| Formula | Space group | Case | Method | Remark | Result |
|---|---|---|---|---|---|
| Ca₂BiGaO₆ | P2₁/c | Cr_Bi center, Δμ from equilibrium with the host's decomposition products | r²SCAN with HSE06 band edges | - | formation energy with the Fermi level at midgap 1.60 eV |
| Ca₂Pt₇AlP₃ | I4̄m2 | (001) surface, terminated by a half-occupied layer of Ca over Pt and, on the other side, terminated by a half-occupied layer of Ca over P | r²SCAN | - | averaged surface energy E_surf 1.31 J/m2; mean tensile surface stress τ (in-plane average) 1.3 N/m |
| HfZrO4 | Pc | F on O's site next to Mg on Hf's site, an ordered alloy | HSE | the host may rearrange around F_O–Mg_Hf(+1); the host may rearrange around Mg_Hf(0) | binding energy for F_O[+] + Mg_Hf[0] -> (F_O-Mg_Hf)[+] (> 0 is attractive) 1.28 eV |
| Ag₂CdSiSe₃S | Cm | (001) surface, terminated by a half-occupied layer of Ag over 2 Se and, on the other side, terminated by a half-occupied layer of Ag over Se | r²SCAN+rVV10 | - | averaged surface energy E_surf 0.39 J/m2; mean tensile surface stress τ (in-plane average) 0.0 N/m |
| Ge8Se7S | P-1 | Ga on Ge's site, site 2i at 0.35 0.46 0.12 | DD-RSH-CAM | further charges may be stable | (+/-) defect level above the top of the valence band 0.50 eV; (+/-) defect level below the bottom of the conduction band 0.91 eV |
| C₁₂H₃₆AgBiI₁₂N₄ | P1̄ | (1̄11) surface, terminated by H (out of C₂NH) over a half-occupied layer of C₂H₆I₂, H, H, HI, C₂N (out of C₂NH) and C | r²SCAN+rVV10 | - | energy of filled surface states above the top of the valence band 0.13 eV; direction-averaged surface stress (tensile positive) 0.0 N/m |
| Rh₂CoSn | I4/mmm | (101) surface, terminated by a half-occupied layer of Co over Rh | r²SCAN | - | γ_surf 1.81 J/m2 |
| rhombohedral Al4C3 | R-3m | interstitial C, in the growth that favours it most | r²SCAN with HSE06 band edges | - | defect formation energy ΔH_D,q (q = -2, E_F = E_V) 6.62 eV |
| Ba₂ZnSe₃ | Pnma | (101) surface, terminated by a half-occupied layer of Zn over 2 Se | r²SCAN+rVV10 | - | energy of filled surface states above the top of the valence band 0.30 eV; direction-averaged surface stress (tensile positive) 0.7 N/m |
| B2 YRh | - | (110) surface, terminated by YRh over YRh | r²SCAN | - | E_vac − E_F 3.59 eV |
| h-BN | P6₃/mmc | Mg_B-Hᵢ pair | r²SCAN | - | (+/0) defect level above the top of the valence band 0.42 eV; (0/2-) defect level above the top of the valence band 4.34 eV |
| CuGeAsTe | R3m | - | r²SCAN+rVV10 | - | ΔE_f -0.04 eV per atom |
| LaScGe | I4/mmm | (101) surface, terminated by a half-occupied layer of Sc over La | r²SCAN | - | outward shift δz of outer Sc atoms with respect to mid-slab -0.12 Å |
| ordered BaZr₀.₇₅Ti₀.₂₅O₃ | P4/mmm | (001) surface, terminated by ZrO₂ over BaO, ZrO₂, BaO and ZrO₂, from the bulk band edges | r²SCAN | - | VBM depth below vacuum 5.61 eV |
| As₂Se₃ | Pnma | Se_As center, Wyckoff 4c, x = 0.37, y = 0.25, z = 0.96, in the chemical potential limit that most favors the defect | r²SCAN+rVV10 with HSE06 band edges | The perfect crystal gains by a distortion that a defect or a carrier set off in another calculation, so it is probably unstable at 0 K, and these numbers are for the undistorted form | defect formation energy ΔH_D,q (q = +1, E_F = E_V) 0.32 eV; defect formation energy ΔH_D,q (q = 0, E_F = E_V) 1.21 eV; defect formation energy ΔH_D,q (q = -1, E_F = E_V) 1.74 eV |
| Y₃MgRuIr₂Zn₂ | Amm2 | (031) surface, terminated by a half-occupied layer of Zn over Y and, on the other side, terminated by a half-occupied layer of Zn over MgZn | r²SCAN | - | averaged surface energy E_surf 1.43 J/m2; mean tensile surface stress τ (in-plane average) 1.6 N/m |
| Ba₃Sc₂HfO₉ | P3̄m1 | (0001) surface, terminated by BaO₃ over Hf and, on the other side, terminated by Sc over BaO₃ | r²SCAN | - | averaged surface energy E_surf 1.38 J/m2; mean tensile surface stress τ (in-plane average) -0.8 N/m |
| T2-MgAl₂C₂ | - | Cᵢ center | HSE | - | (2+/+) defect level above the top of the valence band 0.59 eV; (2+/+) defect level below the bottom of the conduction band 1.91 eV; (+/0) defect level above the top of the valence band 0.96 eV; (+/0) defect level below the bottom of the conduction band 1.53 eV; (0/-) defect level above the top of the valence band 1.46 eV; (0/-) defect level below the bottom of the conduction band 1.04 eV |
| SrZn₂As₂ | P3̄m1 | Fe_Zn center | r²SCAN with HSE06 band edges | - | PL FWHM (300 K, hole capture, initial charge -1) 0.25 eV |
| ordered RbSbSe₁.₅S₀.₅ | P1 | - | r²SCAN+rVV10 | - | ΔE_f -0.81 eV per atom |
| SiAs4Se8 | F-43m | As vacancy, in the growth that favours it most | r²SCAN+rVV10 with HSE06 band edges | further charges may be stable | formation energy with the Fermi level at midgap 0.84 eV |
| VB₂O₄ | C2/c | (010) surface, terminated by VO₂ over 2 B, from the bulk band edges | HSE | - | electron affinity χ 0.37 eV |
| VP₂O₇ | Fdd2 | (100) surface, terminated by O over P | r²SCAN+U | - | magnetization integrated within the sphere around each topmost V atom 0.72 Bohr magnetons |
| Sr₂Ag(AsO₄)₂ | C2/m | (310) surface, terminated by 2 O over O | r²SCAN | - | surface LUMO depth below the bulk conduction band minimum 0.62 eV; direction-averaged surface stress (tensile positive) 0.8 N/m |
| EuPd₂P₂ | I4/mmm | (103) surface, terminated by Pd over P | r²SCAN | - | outward shift δz of outer Pd atoms with respect to mid-slab -0.21 Å |
| V₂O₅ | Cmcm | Mo_V center | r²SCAN+rVV10 with HSE06 band edges | - | ZPL for capture of a valence-band hole (initial charge state 0) 2.79 eV; Franck–Condon relaxation energy on hole trapping by the 0 charge state 0.33 eV; ⟨ħω⟩ (h⁺ capture, initial q = 0) 84 meV; Huang–Rhys factor (lower bound) for hole capture in the 0 charge state 3.9; classical nonradiative hole-trapping barrier (defect charge 0 before capture) 4.62 eV; PL band maximum ħω_max for radiative capture of a VBM hole in charge state 0 2.47 eV |
| Sc₂O₃ | Ia3̄ | interstitial Ge (Geᵢ) diffusion, bixbyite, q = 0 | r²SCAN | - | 3D migration energy barrier E_m 1.35 eV |
| Ba₂IrCuAl₄ | Amm2 | - | r²SCAN | - | density of states at the Fermi energy including spin-orbit interaction 0.52 per eV per atom |
| TlSbTe₂ | R3̄m | (101̄1) surface, terminated by a half-occupied layer of Sb over Te | r²SCAN+rVV10 | - | γ_surf 0.36 J/m2 |
| Cu₂ZnGeSe₂S₂ | Pmn2₁ | F_S center, 2a position with (x, y, z) = (0, 0.34, 0.11) | HSE | - | (+/-) defect level above the top of the valence band 0.78 eV; (+/-) defect level below the bottom of the conduction band 0.67 eV |
| Ho₂Si₄CN₆ | P2₁/c | Mg_Ho center, 4e (0.17, 0.07, 0.91) | r²SCAN with HSE06 band edges | further charges may be stable; 4f levels left out | (0/-) defect level above the top of the valence band 0.81 eV; (0/-) defect level below the bottom of the conduction band 3.62 eV |
| InAlVF₆ | P312 | (112̄0) surface, terminated by F over F and F | r²SCAN+U | - | magnetization integrated within the sphere around each topmost V atom 2.18 Bohr magnetons |